Simulation summary

## Li2InAlSeS3 (space group P1, no. 1), (001) biaxial strain, ε∥ = +1.6%, ε⊥ = 0
r2SCAN meta-GGA results
lowest optical phonon at the zone centre (negative if imaginary): 91.02 cm⁻¹

## Ir2CuPt intermetallic (space group Fm-3m, no. 225)
DFT-LDA results
lowest optical phonon at the zone centre (negative if imaginary): 80.05 cm⁻¹